DFT results

Calculations on Bi₂Sr₄O in I4/mmm with r2SCAN+rVV10 yield an electron effective mass of 0.26 m_e.
Calculations on tin tetrafluoride in Cmmm with r2SCAN+rVV10 yield an electron effective mass of 0.54 m_e.
Calculations on TiCo₃O₈ in P6₃mc with r2SCAN+U yield an electron effective mass of 28.00 m_e.
With r2SCAN, we obtain for ZnLi₂SiSe₄ in I4̄ an electron effective mass of 0.72 m_e.
With r2SCAN, we obtain for AlInNa₂F₆ in R3 an electron effective mass of 0.91 m_e.
Calculations on C₁₅H₁₆N₂S in P1̄ with r2SCAN+rVV10 yield an electron effective mass of 1.70 m_e.
With r2SCAN, we obtain for AcTl₃As₂O₆ in P3̄m1 an electron effective mass of 2.40 m_e.
With r2SCAN+rVV10, we obtain for C₁₆H₂₀Mo₆N₆NiO₂₂ in P1̄ an electron effective mass of 2.40 m_e.